H adsorbed on clean NiAl(110), coverage 8.7 nm⁻², 0.92 nm^2 surface supercell
functional: r2SCAN+rVV10
remark: from a provisional projection
initial-state average ICOHP of the back bonds to Ni left unbroken, for surface Al that gains 1 added H neighbors: -1.42 eV
average Al-Ni back-bond ICOHP after surface modification (unbroken bonds, surface Al with 1 added H): -1.29 eV

S/Ni(111) with 14.4 S atoms nm⁻² adsorbed on the originally clean surface, 0.62 nm^2 surface supercell
functional: r2SCAN+rVV10
remark: a rebuilt layer, which a real surface needn't reach; from a provisional projection
avg. ICOHP (Ni–Ni back bonds, intact), before modification, surface Ni binding 1 added S: -1.02 eV
back-bond strength as mean ICOHP after modification, intact Ni–Ni bonds of surface Ni bonded to 1 added S: -1.00 eV